{"formula": "tetragonal rutile stannic oxide", "case": "tantalum dopant on a tin site paired with an aluminum dopant on a tin site, charge 0, atom: Ta with 6 O at 1.95 to 2.07 Å, part of the defect", "xc": "HSE06 ΔSCF on r2SCAN geometries", "remark": "such values missed their lab check, which had only other elements; the frozen core may make Ta's shifts 10 to 20% too large", "core-level Ta 4f binding-energy shift (relative to Ta on Sn's site at charge +1) [eV]": -0.47}